First-principles data

| Formula | Case | Method | Remark | Thermodynamic charge-state transition energy (+2/0) measured from the valence band top of amorphous Y₂O₃ [eV] |
|---|---|---|---|---|
| vacant O site near the boundary between non-crystalline Y₂O₃ and non-crystalline SiO₂ | interface 1, depth 5.6 Å into a-SiO₂, 2 silicon neighbors | r²SCAN | one site in one model; includes a wider rearrangement of the stack; an unsure charge correction; the same calculation in HSE06 missed its lab check | 0.96 |